{"compound": "Sc6MgIn5", "space_group": "Immm", "method": "DFT (r2SCAN)", "interband ε_2 at 0.5 eV": 17, "interband ε_2 at 0.75 eV": 20, "interband ε_2 at 1 eV": 30, "interband ε_2 at 1.25 eV": 40, "interband ε_2 at 1.5 eV": 31, "interband ε_2 at 2 eV": 22}
{"compound": "CsCl-type CaPd", "space_group": "Pm-3m", "method": "DFT (r2SCAN)", "interband ε_2 at 0.5 eV": 29, "interband ε_2 at 0.75 eV": 44, "interband ε_2 at 1 eV": 64, "interband ε_2 at 1.25 eV": 31, "interband ε_2 at 1.5 eV": 14, "interband ε_2 at 2 eV": 6.7}
{"compound": "TiH2Te2", "space_group": "C2/m", "method": "r²SCAN+rVV10", "interband ε_2 at 0.5 eV": 6.3, "interband ε_2 at 0.75 eV": 15, "interband ε_2 at 1 eV": 22, "interband ε_2 at 1.25 eV": 8.5, "interband ε_2 at 1.5 eV": 5.5, "interband ε_2 at 2 eV": 3.0}
{"compound": "CeB4", "space_group": "P4/mbm", "method": "DFT (r2SCAN)", "interband ε_2 at 0.5 eV": 36, "interband ε_2 at 0.75 eV": 28, "interband ε_2 at 1 eV": 21, "interband ε_2 at 1.25 eV": 18, "interband ε_2 at 1.5 eV": 14, "interband ε_2 at 2 eV": 23}